gaseous Al(OH)2⁻, singlet, anion of: dihydroxoaluminium
functional: ωB97X-D3(BJ)
ZPVE: 0.713 eV
min. harmonic vib. freq.: 240 cm^-1
highest harmonic frequency: 3903 cm^-1

polar o-phase (Pca21) Hf0.5Zr0.5O2(001) capacitor with NiO2-terminated LaNiO3(001) top and bottom electrodes shorted together, 8 cation planes thick, ordered alloy, cubic perovskite LaNiO3 strained to fit the film, abrupt single-domain model, polarization counted from cubic fluorite
functional: r2SCAN+rVV10
remark: not checked against measurements
principal strain ε_min of the electrode constrained to the film lattice (negative if compressive): -6.2 %
maximum principal strain of the electrode matched to the film (tensile positive): -2.3 %

bare Cu(111), reaction HfCp(NMe2)3 → Hf(C5H5)(NMe2)2* + NMe2* (HfCp(NMe2)3 = (cyclopentadienyl)tris(dimethylamido)hafnium) at a full inhibitor layer of hexafluoroacetylacetone (enol) (bound by Hhfac → C5HO2F6* + ½ H2; 2.7 per nm²), 1.48 nm² cell, gas at 10 Pa
functional: transition-state theory on r2SCAN+rVV10
remark: not checked against measurements; from a constrained structure, not a true saddle; the inhibitors move aside, over an unknown barrier; with estimated vibrations
log10 of the first-order pre-exponential factor for reaction of the adsorbed species in s⁻¹ at 250 °C: 9.8
decadic logarithm of the rate coefficient in s⁻¹ for reaction out of the adsorbed state at 250 °C: -15.6

(0001)-oriented α-Al2O3 with a hydroxylated surface (15.3 bridging OH sites/nm²), band of the Al-O stretch of OH bonded to two Al and Hf (mixed with the skeletal bend at Al bonded to six O; motion of the slab's own bonds; one mode per cell) at the reacting site after the step O-H* + HfI4 → O-HfI3* + HI, 1.4 nm² cell
functional: r2SCAN+rVV10
remark: the product may have lower forms; less sure, as it couples to atoms that were held
share of the assigned vibration in the band: 34 %

InGaZnO4 (amorphous, 6.9 surface OH per nm²), Cl atom (bonded to Mo) of intact adsorbed MoO2Cl2, coverage 0.86 per nm²
functional: r2SCAN ΔSCF on r2SCAN+rVV10 geometries
remark: not checked against measurements; one small patch, and a learned potential made the glass; the surface is metastable, as it has a lower form; partly dissociated, with a bond stretched by over 18%; at best metastable, as a reacted form is lower; a bond of the surface opens
Cl 2p3/2 XPS chemical shift referenced to the Cl atom bonded to Mo in the free MoO2Cl2 molecule: -3.06 eV
Cl 2p3/2 initial-state shift vs. Mo-bound Cl in MoO2Cl2(g): -1.83 eV
final-state contribution to the Cl 2p3/2 core-level shift relative to Cl bonded to Mo in gas-phase MoO2Cl2: -1.23 eV

clean Mo(110) vs. amorphous SiO2 with 4.1 OH/nm², initial uptake of MoCl5 after the inhibitor benzenethiol (100 Pa; a full layer wherever it stays), precursor at 10 Pa
functional: transition-state theory on optB88-vdW//r2SCAN+rVV10 (no better than guessing on published processes)
remark: r2SCAN+rVV10 missed its lab check on sticking probabilities; first steps on ideal surfaces, not a film's selectivity; one patch of a glass that a learned potential made; the slab has a lower form; this approach missed its lab check on selectivity; uptake on Mo(110) may be too high; uptake on SiO2 may be too low
log10 of the relative uptake rate on Mo(110) versus SiO2 at 250 °C: 0.0
log10 of the relative uptake rate on Mo(110) versus SiO2 at 400 °C: 0.4
log10 of the relative uptake rate on Mo(110) versus SiO2 at 550 °C: 1.0

bare (010) surface of NiSi (space group Pnma, b < a and b < c), Cl atom (bonded to Mo, and to 2 Ni of the surface) of intact adsorbed MoCl5, coverage 0.89 per nm²
functional: RPBE ΔSCF on r2SCAN+rVV10 geometries
remark: not checked against measurements; the thin slab distorts; the surface is metastable, as it has a lower form; partly dissociated, with a bond stretched by over 18%; at best metastable, as a reacted form is lower
Cl 2p3/2 binding energy plus the adsorbate-free surface's work function minus the 2p3/2 binding energy of Cl bonded to H in gaseous HCl: -4.61 eV

gas-phase dissociative electron attachment e⁻ + Sb(OEt)2 → Sb(OEt) + OEt⁻
functional: ωB97M-V//ωB97X-D3(BJ)
remark: not checked against measurements
0 K thermochemical threshold energy: 1.26 eV

second transition state in the aqueous cleavage of the Ta-O bond of TaO(OH)2-OTaO(OH)2 (a cluster model of Ta2O5) by two HF, 3 further explicit waters, etchant at 1 mol/L, its parts already together, a path on which the metal first binds the new group; at this point: Ta-F forms
functional: B3LYP-D4/C-PCM
r(Ta–O_leaving): 1.985 Å
imaginary frequency (absolute value): 108 cm^-1
incipient Ta–F bond length: 3.190 Å
angle between the incoming and leaving groups at the reaction center: 71 deg

methylated amorphous SiO2 (a model of SiOCH), with 2.8 Si-CH3 and 1.4 OH per nm², reaction C5H9O2* + H* → tBuCOOH at a full inhibitor layer of pivalic acid (bound by tBuCOOH + OH* → C5H9O2* + H2O; 0.7 per nm²), 1.45 nm² cell
functional: rev-vdW-DF2//r2SCAN+rVV10
remark: r2SCAN+rVV10 missed its lab check on layers' densities and losses; a lower path may exist; one patch of a glass that a learned potential made; the products lie above the transition state; the saddle may be that of another motion; the slab may have a lower form
barrier height: 0.85 eV

formation of [TaBr(OH)4(H2O)] and H2O from [TaO(OH)3(H2O)2], Br⁻ and H⁺ in aqueous solution
functional: ωB97M-V/SMD//B3LYP-D4 with no outer waters and a literature proton hydration energy
remark: not checked against measurements, and ωB97M-V/SMD's mean absolute error on binding constants is 8.1 log units
logarithmic equilibrium constant log K at 25 °C: 3.5
ΔG° of reaction at 25 °C: -20.0 kJ mol⁻¹

orthorhombic Pca2_1 HfO2 with Y and Ti on 6.25% and 3.12% of the cation sites and compensating V_O on 1.56% of the O sites, stress-free, one quasi-random Hf29Y2TiO63 cell, single domain, axis 1 the long one and 3 along the polarization as counted from fluorite
functional: r2SCAN+rVV10
remark: not checked against measurements
e33: -1.20 C/m²
e31: -1.45 C/m²
e32: -1.31 C/m²
e15: -0.16 C/m²
e24: 0.67 C/m²

CH3C(C)CHCCH3 adsorbed on the Ru(0001) surface
functional: r2SCAN+rVV10//rev-vdW-DF2
remark: the same calculation in rev-vdW-DF2 missed its lab check
formation energy w.r.t. CH4(g) + H2(g): 4.49 eV

monoclinic HfO2 (P21/c), La_Hf-v_O associate, on the O site with 3 Hf neighbours at a mean 2.08 Å, net spin 0 μB at charge -1 and 1 μB at charge -2
functional: HSE
remark: the host also self-traps holes; such values missed their lab check
emission linewidth at 0 K for hole capture by the -2 charge state: 0.48 eV

amorphous Si3N4 with NH2 and NH surface densities of 4.3 and 4.3 nm⁻², respectively, surface Si atom (bonded to 3 N, and to O of the adsorbate; 1.4 Å below the adsorbate-free surface's top heavy atom) beside reacted MeSO3H (split into CH3O3S (on Si) and H (on N)), coverage 0.86 per nm²
functional: r2SCAN on r2SCAN+rVV10 geometries
remark: one small patch, and a learned potential made the glass; the surface is metastable, as it has a lower form; other products may be lower
Bader atomic charge q(Si) in the electronic ground state: 3.12 e
atoms-in-molecules (AIM) charge on Si with the core vacancy present and its charge counted: 3.15 e

amorphous In-Ga oxide (In:Ga = 3:1), H on metal at interstitial H (charge -1)
functional: HSE06 on r2SCAN geometries
remark: such values missed their lab check, which had only other elements; a learned potential made the glass; some sites aren't minima in HSE06; some sites include a lasting rearrangement of the glass; most sites probably have a lower form
avg. absolute ²H QCC (C_Q, 16 sites): 0.066 MHz
minimum magnitude of the ²H quadrupolar coupling constant C_Q over 16 sites: 0.034 MHz
largest ²H NMR quadrupolar coupling magnitude C_Q in a set of 16 sites: 0.114 MHz
²H C_Q magnitude std. dev. (1σ, 16 sites): 0.020 MHz

Si(100) 2×1 with both atoms of every dimer bearing one H, after 0.8 HCl per nm² have adsorbed, 1.18 nm² cell
functional: rev-vdW-DF2//r2SCAN+rVV10
remark: a rebuilt layer, which a real surface needn't reach; r2SCAN+rVV10 missed its lab check on level shifts
E_vac(modified) − E_vac(unmodified), each relative to the potential deep in the slab: 0.20 eV

amorphous TiO2 with 4.1 OH per nm², reaction O-H* + Ru(EtCp)(dmpd) → O-Ru(EtCp)* + Hdmpd (Ru(EtCp)(dmpd) = (2,4-dimethylpentadienyl)(ethylcyclopentadienyl)ruthenium), 1.46 nm² cell, gas at 10 Pa
functional: transition-state theory on r2SCAN+rVV10
remark: not checked against measurements; one patch of a glass that a learned potential made
Arrhenius activation energy for product desorption into the gas phase at 250 °C: 1.80 eV
log10 A (s⁻¹) for desorption of the gaseous product at 250 °C: 20.3
log10 of the desorption rate constant of the gaseous product in s⁻¹ at 250 °C: 2.9

gas-phase dissociative ionization e⁻ + AlMe(NH2)2 → Al(NH2)2 + CH3⁺ + 2 e⁻
functional: CCSD(T)//ωB97X-D3(BJ)
remark: not checked against measurements
0 K thermochemical threshold energy: 13.44 eV

freestanding (011)-oriented monoclinic ZrO2 (P21/c) thin film with a thickness of 8 cation layers, with 1 H2O taken up on each face per 38 Å² cell
functional: r2SCAN+rVV10
remark: not checked against measurements
interlayer spacing between cation layers 1 and 2 (numbered from the surface, averaged over both faces): 1.426 Å
interlayer spacing between cation layers 2 and 3 (numbered from the surface, averaged over both faces): 2.207 Å
interlayer spacing between cation layers 3 and 4 (numbered from the surface, averaged over both faces): 1.532 Å
interlayer spacing between cation layers 4 and 5 (numbered from the surface, averaged over both faces): 2.165 Å

P-doped silica glass (PSG, atomic P/Si = 1/8, Si32P4O74 supercell), one Xe atom
functional: r2SCAN on r2SCAN+rVV10 geometries
remark: not checked against measurements; the glass is a bond-switching model; in some cells the gas only turns or shifts at the saddle, or counted from a lower form of the glass
permeation energy barrier ΔE_perm (top of the easiest pathway through the glass, with the free gas as zero), median value for 5 cells: 2.73 eV
median E_a for diffusion (highest transition state on the easiest route through the glass vs. the most stable site, n = 5 cells): 2.39 eV

the reaction MoO(NH)(OH)* → Mo(NH)(OH)* + O* on Mo/N-terminated β-Mo2N(001)
functional: rev-vdW-DF2
d_TS(Mo-O), breaking bond: 3.31 Å
imaginary frequency of the transition state (magnitude, rigid slab): 56 cm^-1
net Bader charge on the adsorbate in the activated complex: -1.42 e
ΔE_ZPE‡ for the forward reaction: -0.02 eV

t-HfO2:Ca (P42/nmc) with 3.12% Ca on the cation sublattice and 1.56% charge-compensating V_O on the O sublattice, stress-free, one quasi-random Hf31CaO63 cell
functional: GGA-PBEsol
remark: the same calculation in r2SCAN+rVV10 missed its lab check
relative energy (polar Pca2_1 phase = 0): 53.3 meV per formula unit

amorphous 10:1:1 indium-gallium-zinc oxide, Zn atom (with a share of the trapped electrons; neighbours O at 1.91 and 1.93 Å; nearest metal In at 2.57 Å; 4.62 Å from the defect) at interstitial H (charge -1; as a hydroxyl; nearest metals In at 2.6 Å, Ga at 2.6 Å, Ga at 2.8 Å, In at 2.8 Å and In at 3.1 Å)
functional: r²SCAN
remark: not checked against measurements; a learned potential made the glass; it may ionize in a larger cell; metals trap two of the electrons, and in HSE06 such forms are almost never as stable as charge +1; includes a lasting rearrangement of the glass; without the cell's charged background, about 0.2 eV higher per unit of positive charge; with the core hole its sign may differ
initial-state zinc 1s core-electron binding energy minus its mean value in the film without defects: 1.23 eV
ΔE_B(Zn 1s, initial state) with respect to the same site in the defect-free cell: 1.12 eV

gaseous SeEt2⁻, doublet, in loosely held pieces, anion of: diethylselenium
functional: ωB97X-D3(BJ)
remark: the ion is at best metastable
q_Hirshfeld(Se): -0.64 e
spin population (Hirshfeld) of the selenium atom: 0.00

cyclo[C(CHCH3)CHCHCHCH]* → cyclo[C(CHCH2)CHCHCHCH]* + H* on Rh(111)
functional: harmonic transition-state theory on RPBE//rev-vdW-DF2
log10 k_f(200 °C) in s⁻¹: 5.9
log10 k_f(300 °C) in s⁻¹: 7.1
log10 k_f(400 °C) in s⁻¹: 7.9
log10 of the backward rate constant in site⁻¹ s⁻¹ at 300 °C and unit coverages: 6.9
log10 γ at 300 °C, γ = reaction probability per gas-surface collision: 0.0

aqueous conversion of [Mg(HO2)(OH)(H2O)3] (trigonal bipyramidal, singlet, ligand bound by 1 O, protonated at O) to [Mg(HO2)(OH)(H2O)2] (trigonal bipyramidal, singlet, ligand bound by 1 O and 1 OH, protonated at coordinated O), balanced by liquid water; ligand, in any protonation state: peroxide
functional: r2SCAN-D4/SMD//B3LYP-D4 with no outer waters
remark: not checked against measurements
standard-state Gibbs free energy change (25 °C): 4.2 kJ mol⁻¹

intermediate complex in the gas-phase conversion of Pt(CH2CHCH2)2 and Si2H6 into Pt(CH2CHCH2)(SiH3) and SiH3CH2CHCH2, singlet, whose only reacting bonds are the old Pt-C and the new Pt-Si
functional: ωB97M-V//ωB97X-D3(BJ)
remark: not checked against measurements
enthalpy at 298 K with respect to the infinitely separated reactants: -78.3 kJ mol⁻¹

pristine molybdenum (110) substrate, Ru atom (in C5H5Ru; bonded to 5 C, and to 4 Mo of the surface) of the adsorbed product of the step RuCp2 → Ru(C5H5)* + C5H5*, coverage 0.89 per nm²
functional: RPBE ΔSCF on r2SCAN+rVV10 geometries
remark: not checked against measurements; the product may have lower forms; less sure for a transition metal in a compound
core-level Ru 3d5/2 binding-energy shift (relative to Ru bonded to 10 C in gaseous RuCp2, after adding the adsorbate-free surface's work function): -1.64 eV

an isolated pair of neutral Mg and Au atoms, lowest electronic state found, head-on collision, by centre-of-mass energy
functional: scalar-relativistic r2SCAN
remark: not checked against measurements
r_min at 1000 eV: 0.556 Å
r_min at 3000 eV: 0.3851 Å

pristine tungsten (110) substrate, surface W atom (bonded to 10 W, and to N of the adsorbate; 0.1 Å above the adsorbate-free surface's top heavy atom; one of 3 alike) beside the adsorbed product of the step Hf(NMe2)4 → Hf(NMe2)3* + NMe2*, coverage 0.88 per nm²
functional: r2SCAN on r2SCAN+rVV10 geometries
remark: the product may have lower forms
Bader atomic charge q(W) in the electronic ground state: 0.20 e
atoms-in-molecules (AIM) charge on W with the core vacancy present and its charge counted: -0.40 e

Ta(CH2)(CH3)2Cl2* → Ta(CH3)2Cl2* + CH2* on TaN(10-11) (ε phase, N-term.)
functional: harmonic transition-state theory on rev-vdW-DF2
remark: this method missed its lab check on barriers
log10 k_f(200 °C) in s⁻¹: 7.2
log10 k_f(300 °C) in s⁻¹: 8.3
log10 k_f(400 °C) in s⁻¹: 9.0
log10 of the backward rate constant in site⁻¹ s⁻¹ at 300 °C and unit coverages: 4.3